O3 Pd1 Te1 [P2_1/m] by r²SCAN+rVV10 => elastic constant (C11) 59.2 GPa, elastic constant (C12) 26.9 GPa, elastic constant (C13) 30.8 GPa, elastic constant (C22) 71.2 GPa, elastic constant (C23) 23.7 GPa, elastic constant (C33) 97.3 GPa
KDy(C2O4)(SO4)·H2O [P2_1/c] by r²SCAN+rVV10 => elastic constant (C46) 4.5 GPa